Calculated properties

B3LYP-D4/C-PCM with 12 explicit outer waters predicts that [Cr(NH2OH)(OH)(H2O)4]²⁺ dissolved in water (octahedral, quartet, ligand bound by 1 O on N, protonated at amine N; ligand, in any protonation state: hydroxylamine) has a mean bond length from Cr to the ligand's O on N of 1.975 Å, a mean bond length from Cr to hydroxide of 1.929 Å, a mean bond length from Cr to water of 2.027 Å, a number of hydrogen bonds donated to the outer waters of 9 and a number of hydrogen bonds accepted from the outer waters of 3.